{"formula": "amorphous indium-gallium oxide (1:2 In:Ga)", "case": "O atom (bonded to 2 In and 1 Ga; to 2 In and 2 Ga without the defect; 3.37 Å from the defect) at an O vacancy (charge +2; the missing O was bonded to 3 Ga; nearest metals Ga at 1.9 Å, Ga at 2.1 Å, Ga at 2.4 Å, Ga at 3.1 Å and In at 3.3 Å)", "xc": "LAK on r2SCAN geometries", "remark": "such values missed their lab check; a learned potential made the glass", "quadrupole coupling C_Q of ¹⁷O [MHz]": 3.87}
{"formula": "amorphous indium-zinc oxide (2:1 In:Zn)", "case": "O atom (bonded to 2 In and 2 Zn; 2.80 Å from the defect) at an O vacancy (charge 0; the missing O was bonded to 3 In and 1 Zn; nearest metals In at 1.6 Å, In at 2.1 Å, In at 2.4 Å, Zn at 2.7 Å and In at 3.7 Å)", "xc": "HSE06 on r2SCAN geometries", "remark": "such values missed their lab check; a learned potential made the glass; it may ionize in a larger cell", "quadrupole coupling C_Q of ¹⁷O [MHz]": 2.55}
{"formula": "amorphous In-Ga-Zn oxide (In:Ga:Zn = 2:1:3)", "case": "O atom (neighbours Ga at 1.85 Å (which has 4 O), In at 2.03 Å (4 O), In at 2.18 Å (5 O); 2.21 Å from the defect) at an O vacancy (charge +2; the missing O was bonded to 3 In and 1 Ga; nearest metals In at 2.2 Å, In at 2.3 Å, In at 2.5 Å, Ga at 2.6 Å and Ga at 3.1 Å)", "xc": "LAK on r2SCAN geometries", "remark": "such values missed their lab check; a learned potential made the glass", "quadrupole coupling C_Q of ¹⁷O [MHz]": 5.82, "field-gradient asymmetry η": 0.38}
{"formula": "amorphous gallium-zinc oxide (1:5 Ga:Zn)", "case": "O atom (bonded to 1 Ga and 2 Zn; to 1 Ga and 3 Zn without the defect; 3.37 Å from the defect) at an O vacancy (charge +2; the missing O was bonded to 4 Zn; nearest metals Zn at 2.0 Å, Zn at 2.2 Å, Zn at 2.6 Å, Zn at 2.9 Å and Zn at 3.3 Å)", "xc": "r2SCAN", "remark": "such values missed their lab check; a learned potential made the glass; the sign means little, as η is near 1", "quadrupole coupling C_Q of ¹⁷O [MHz]": -4.75, "field-gradient asymmetry η": 0.96}
{"formula": "amorphous In-Ga oxide (In:Ga = 2:1)", "case": "O atom (bonded to 3 In and 1 Ga; 3.17 Å from the defect) at interstitial H (charge -1; as H on metal; nearest metals In at 1.9 Å, In at 2.3 Å, Ga at 3.0 Å, Ga at 3.1 Å and In at 3.2 Å)", "xc": "LAK on r2SCAN geometries", "remark": "such values missed their lab check; a learned potential made the glass; usually not the lowest form at this charge", "quadrupole coupling C_Q of ¹⁷O [MHz]": -2.48}
{"formula": "low-density amorphous InGaZnO4 (4.75 g/cm³)", "case": "O atom (bonded to 3 In; 3.33 Å from the defect) at an O vacancy holding one H (charge -1; as H on metal; the missing O was bonded to 2 In, 1 Ga and 1 Zn; nearest metals In at 1.7 Å, Ga at 2.0 Å, In at 2.4 Å, Zn at 2.7 Å and Zn at 3.4 Å)", "xc": "LAK on r2SCAN geometries", "remark": "such values missed their lab check; a learned potential made the glass; it may ionize in a larger cell; metals trap two of the electrons, and in HSE06 such forms are almost never as stable as charge +1", "quadrupole coupling C_Q of ¹⁷O [MHz]": 4.97}
{"formula": "amorphous In-Zn oxide (In:Zn = 1:2)", "case": "O atom (bonded to 2 In and 2 Zn; 3.56 Å from the defect) at an O vacancy holding two H (charge +2; as one H on metal and a hydroxyl; the missing O was bonded to 2 In and 2 Zn; nearest metals Zn at 1.9 Å, In at 2.4 Å, Zn at 2.7 Å, In at 2.7 Å and Zn at 3.1 Å)", "xc": "HSE06 on r2SCAN geometries", "remark": "such values missed their lab check; a learned potential made the glass", "quadrupole coupling C_Q of ¹⁷O [MHz]": -2.79}
{"formula": "a-In–Ga–Zn–O with cation ratio In:Ga:Zn = 1:2:1", "case": "O atom (bonded to 2 Ga and 2 Zn; 3.07 Å from the defect) at an O vacancy holding two H (charge +2; as one H on metal and a hydroxyl; the missing O was bonded to 2 Ga and 1 Zn; nearest metals Ga at 1.6 Å, Zn at 2.7 Å, Ga at 2.8 Å, Ga at 2.8 Å and Ga at 3.1 Å)", "xc": "HSE06 on r2SCAN geometries", "remark": "such values missed their lab check; a learned potential made the glass", "quadrupole coupling C_Q of ¹⁷O [MHz]": 4.27}
{"formula": "a-In–Ga–Zn–O with cation ratio In:Ga:Zn = 1:1:2", "case": "O atom (bonded to 1 In and 2 Ga; 2.77 Å from the defect) at an O vacancy holding two H (charge 0; as two H on metals; the missing O was bonded to 1 Ga and 2 Zn; nearest metals Ga at 1.9 Å, Zn at 1.9 Å, Zn at 2.1 Å, Zn at 3.1 Å and Ga at 3.3 Å)", "xc": "LAK on r2SCAN geometries", "remark": "such values missed their lab check; a learned potential made the glass", "quadrupole coupling C_Q of ¹⁷O [MHz]": 5.43}
{"formula": "amorphous gallium-zinc oxide (1:1 Ga:Zn)", "case": "O atom (bonded to 2 Ga and 1 Zn; 3.49 Å from the defect) at interstitial H (charge -1; as H on metal; nearest metals Zn at 1.7 Å, Zn at 1.8 Å, Ga at 3.0 Å, Ga at 3.1 Å and Ga at 3.1 Å)", "xc": "r2SCAN", "remark": "such values missed their lab check; a learned potential made the glass; usually not the lowest form at this charge", "quadrupole coupling C_Q of ¹⁷O [MHz]": 5.30, "field-gradient asymmetry η": 0.40}
{"formula": "a-In–Ga–Zn–O with cation ratio In:Ga:Zn = 1:4:1", "case": "O atom (bonded to 3 Ga at 1.84 to 1.88 Å), defect-free, quenched sample 5", "xc": "HSE06 on r2SCAN geometries", "remark": "such values missed their lab check; a learned potential made the glass", "quadrupole coupling C_Q of ¹⁷O [MHz]": 5.62}
{"formula": "amorphous indium-zinc oxide (1:3 In:Zn)", "case": "O atom (bonded to 1 In and 3 Zn; 2.78 Å from the defect) at interstitial H (charge +1; as a hydroxyl; nearest metals Zn at 2.4 Å, Zn at 2.5 Å, In at 2.6 Å, In at 2.9 Å and Zn at 2.9 Å)", "xc": "LAK on r2SCAN geometries", "remark": "such values missed their lab check; a learned potential made the glass; includes a lasting rearrangement of the glass", "quadrupole coupling C_Q of ¹⁷O [MHz]": 2.40}
{"formula": "amorphous indium-zinc oxide (1:5 In:Zn)", "case": "O atom (bonded to 4 Zn; 2.57 Å from the defect) at interstitial H (charge -1; as H on metal; nearest metals Zn at 1.6 Å, Zn at 1.7 Å, Zn at 2.9 Å, Zn at 3.2 Å and Zn at 3.2 Å)", "xc": "HSE06 on r2SCAN geometries", "remark": "such values missed their lab check; a learned potential made the glass; usually not the lowest form at this charge; includes a lasting rearrangement of the glass", "quadrupole coupling C_Q of ¹⁷O [MHz]": 2.26}
{"formula": "amorphous indium-gallium oxide (3:1 In:Ga)", "case": "O atom (bonded to 3 In and 1 Ga at 2.07 to 2.39 Å), defect-free, quenched sample 5", "xc": "r2SCAN", "remark": "such values missed their lab check; a learned potential made the glass; the sign means little, as η is near 1", "quadrupole coupling C_Q of ¹⁷O [MHz]": 1.20, "field-gradient asymmetry η": 0.98}
{"formula": "amorphous In-Ga oxide (In:Ga = 1:5)", "case": "O atom (bonded to 3 Ga at 1.85 to 1.92 Å), defect-free, quenched sample 8", "xc": "r2SCAN", "remark": "such values missed their lab check; a learned potential made the glass", "quadrupole coupling C_Q of ¹⁷O [MHz]": 4.72, "field-gradient asymmetry η": 0.43}
{"formula": "Ga2O3 in the amorphous phase", "case": "O atom (bonded to 3 Ga; 3.14 Å from the defect) at an O vacancy (charge +2; the missing O was bonded to 3 Ga; nearest metals Ga at 1.9 Å, Ga at 2.4 Å, Ga at 2.7 Å, Ga at 3.0 Å and Ga at 3.2 Å)", "xc": "HSE06 on r2SCAN geometries", "remark": "such values missed their lab check; a learned potential made the glass", "quadrupole coupling C_Q of ¹⁷O [MHz]": 5.92}
{"formula": "a-In–Ga–Zn–O with cation ratio In:Ga:Zn = 2:3:1", "case": "O atom (bonded to 2 In, 1 Ga and 1 Zn; 3.52 Å from the defect) at interstitial H (charge -1; as a hydroxyl; nearest metals Ga at 2.4 Å, Ga at 2.5 Å, In at 2.6 Å, Ga at 2.8 Å and In at 3.2 Å)", "xc": "LAK on r2SCAN geometries", "remark": "such values missed their lab check; a learned potential made the glass; the structure isn't a minimum in HSE06; metals trap two of the electrons, and in HSE06 such forms are almost never as stable as charge +1", "quadrupole coupling C_Q of ¹⁷O [MHz]": 2.18}
{"formula": "a-In–Ga–Zn–O with cation ratio In:Ga:Zn = 3:2:1", "case": "O atom (bonded to 3 In and 1 Ga; 3.55 Å from the defect) at interstitial H (charge -1; as a hydroxyl; nearest metals In at 2.6 Å, Zn at 2.6 Å, In at 2.7 Å, Ga at 2.8 Å and Ga at 3.0 Å)", "xc": "r2SCAN", "remark": "such values missed their lab check; a learned potential made the glass; it may ionize in a larger cell; metals trap two of the electrons, and in HSE06 such forms are almost never as stable as charge +1", "quadrupole coupling C_Q of ¹⁷O [MHz]": 1.55, "field-gradient asymmetry η": 0.78}
{"formula": "a-In–Ga–Zn–O with cation ratio In:Ga:Zn = 10:1:1", "case": "O atom (bonded to 4 In at 2.14 to 2.28 Å), defect-free, quenched sample 6", "xc": "r2SCAN", "remark": "such values missed their lab check; a learned potential made the glass", "quadrupole coupling C_Q of ¹⁷O [MHz]": 3.50, "field-gradient asymmetry η": 0.23}
{"formula": "amorphous In-Ga-Zn oxide (In:Ga:Zn = 1:3:2)", "case": "O atom (bonded to 3 Ga; 2.17 Å from the defect) at interstitial H (charge -1; as a hydroxyl; nearest metals Zn at 2.6 Å, Zn at 2.7 Å, Ga at 2.7 Å, In at 2.8 Å and Ga at 2.9 Å)", "xc": "r2SCAN", "remark": "such values missed their lab check; a learned potential made the glass; metals trap two of the electrons, and in HSE06 such forms are almost never as stable as charge +1", "quadrupole coupling C_Q of ¹⁷O [MHz]": 5.87, "field-gradient asymmetry η": 0.23}
{"formula": "amorphous indium-zinc oxide (5:1 In:Zn)", "case": "O atom (bonded to 4 In; 2.95 Å from the defect) at interstitial H (charge -1; as a hydroxyl; nearest metals Zn at 2.5 Å, In at 2.6 Å, In at 2.6 Å, In at 2.7 Å and In at 3.1 Å)", "xc": "LAK on r2SCAN geometries", "remark": "such values missed their lab check; a learned potential made the glass; it may ionize in a larger cell; metals trap two of the electrons, and in HSE06 such forms are almost never as stable as charge +1; includes a lasting rearrangement of the glass", "quadrupole coupling C_Q of ¹⁷O [MHz]": 2.91}
{"formula": "amorphous In-Ga-Zn oxide (In:Ga:Zn = 2:1:2)", "case": "O atom (bonded to 3 In and 1 Ga at 2.10 to 2.37 Å), defect-free, quenched sample 7", "xc": "r2SCAN", "remark": "such values missed their lab check; a learned potential made the glass", "quadrupole coupling C_Q of ¹⁷O [MHz]": -1.72, "field-gradient asymmetry η": 0.58}
{"formula": "amorphous indium-gallium oxide (1:1 In:Ga)", "case": "O atom (bonded to 2 In and 2 Ga; 2.85 Å from the defect) at an O vacancy (charge 0; the missing O was bonded to 3 In and 1 Ga; nearest metals Ga at 1.5 Å, In at 2.0 Å, In at 2.4 Å, In at 2.5 Å and Ga at 3.5 Å)", "xc": "HSE06 on r2SCAN geometries", "remark": "such values missed their lab check; a learned potential made the glass", "quadrupole coupling C_Q of ¹⁷O [MHz]": -3.24}
{"formula": "amorphous gallium-zinc oxide (2:1 Ga:Zn)", "case": "O atom (of a hydroxyl; neighbours Zn at 1.89 Å (which has 4 O), Zn at 1.89 Å (4 O); H at 0.992 Å; 0.99 Å from the defect) at interstitial H (charge +1; as a hydroxyl; nearest metals Zn at 2.3 Å, Ga at 2.4 Å, Zn at 2.5 Å, Ga at 2.7 Å and Ga at 3.2 Å)", "xc": "HSE06 on r2SCAN geometries", "remark": "such values missed their lab check; a learned potential made the glass; includes a lasting rearrangement of the glass", "quadrupole coupling C_Q of ¹⁷O [MHz]": 5.87, "field-gradient asymmetry η": 0.60}
{"formula": "In2O3 in the amorphous phase", "case": "O atom (bonded to 4 In at 2.15 to 2.24 Å), defect-free, quenched sample 6", "xc": "r2SCAN", "remark": "such values missed their lab check; a learned potential made the glass; the sign means little, as η is near 1", "quadrupole coupling C_Q of ¹⁷O [MHz]": -1.84, "field-gradient asymmetry η": 0.98}
{"formula": "a-In–Ga–Zn–O with cation ratio In:Ga:Zn = 3:1:2", "case": "O atom (bonded to 3 Ga; 3.58 Å from the defect) at an O vacancy with one H 4.0 Å away (charge -1; as H on metal; the missing O was bonded to 2 In and 2 Zn; the metals nearest to the vacant site are In at 1.3 Å, In at 1.7 Å, In at 2.8 Å, Zn at 3.8 Å and Ga at 3.8 Å)", "xc": "r2SCAN", "remark": "such values missed their lab check; a learned potential made the glass; metals trap two of the electrons, and in HSE06 such forms are almost never as stable as charge +1", "quadrupole coupling C_Q of ¹⁷O [MHz]": 5.89, "field-gradient asymmetry η": 0.21}
{"formula": "amorphous In-Zn oxide (In:Zn = 1:1)", "case": "O atom (bonded to 1 In and 3 Zn; 3.37 Å from the defect) at an O vacancy with one H 4.1 Å away (charge -1; as H on metal; the missing O was bonded to 2 In and 2 Zn; the metals nearest to the vacant site are Zn at 1.6 Å, In at 1.8 Å, In at 2.5 Å, In at 3.1 Å and Zn at 3.3 Å)", "xc": "LAK on r2SCAN geometries", "remark": "such values missed their lab check; a learned potential made the glass; metals trap two of the electrons, and in HSE06 such forms are almost never as stable as charge +1", "quadrupole coupling C_Q of ¹⁷O [MHz]": 3.04}
{"formula": "amorphous gallium-zinc oxide (5:1 Ga:Zn)", "case": "O atom (bonded to 3 Ga; 1.89 Å from the defect) at interstitial H (charge -1; as a hydroxyl; nearest metals Ga at 2.2 Å, Zn at 2.5 Å, Ga at 2.5 Å, Ga at 2.7 Å and Ga at 3.1 Å)", "xc": "r2SCAN", "remark": "such values missed their lab check; a learned potential made the glass; metals trap two of the electrons; includes a lasting rearrangement of the glass", "quadrupole coupling C_Q of ¹⁷O [MHz]": 4.40, "field-gradient asymmetry η": 0.45}
{"formula": "a-In–Ga–Zn–O with cation ratio In:Ga:Zn = 5:1:6", "case": "O atom (bonded to 1 In, 1 Ga and 1 Zn; to 2 In, 1 Ga and 1 Zn without the defect; 3.03 Å from the defect) at interstitial H (charge +1; as a hydroxyl; nearest metals Ga at 2.4 Å, In at 2.6 Å, Zn at 2.9 Å, In at 3.1 Å and In at 3.2 Å)", "xc": "LAK on r2SCAN geometries", "remark": "such values missed their lab check; a learned potential made the glass", "quadrupole coupling C_Q of ¹⁷O [MHz]": -3.40}
{"formula": "a-In–Ga–Zn–O with cation ratio In:Ga:Zn = 3:1:1", "case": "O atom (bonded to 2 In and 1 Zn at 1.97 to 2.20 Å), defect-free, quenched sample 5", "xc": "r2SCAN", "remark": "such values missed their lab check; a learned potential made the glass", "quadrupole coupling C_Q of ¹⁷O [MHz]": -4.14, "field-gradient asymmetry η": 0.81}
{"formula": "a-In–Ga–Zn–O with cation ratio In:Ga:Zn = 4:1:1", "case": "O atom (bonded to 4 In; 3.93 Å from the defect) at an O vacancy holding two H (charge 0; as two H on metals; the missing O was bonded to 3 In and 1 Zn; nearest metals In at 2.2 Å, Zn at 2.2 Å, In at 2.3 Å, In at 2.5 Å and Ga at 3.2 Å)", "xc": "LAK on r2SCAN geometries", "remark": "such values missed their lab check; a learned potential made the glass", "quadrupole coupling C_Q of ¹⁷O [MHz]": 2.11}
{"formula": "a-In–Ga–Zn–O with cation ratio In:Ga:Zn = 2:1:1", "case": "O atom (bonded to 2 In and 1 Ga; 3.33 Å from the defect) at an O vacancy holding one H (charge -1; as H on metal; the missing O was bonded to 1 In, 1 Ga and 1 Zn; nearest metals Ga at 1.5 Å, In at 1.8 Å, Zn at 2.1 Å, In at 3.6 Å and In at 3.6 Å)", "xc": "r2SCAN", "remark": "such values missed their lab check; a learned potential made the glass; it may ionize in a larger cell; metals trap two of the electrons, and in HSE06 such forms are almost never as stable as charge +1", "quadrupole coupling C_Q of ¹⁷O [MHz]": 4.38, "field-gradient asymmetry η": 0.68}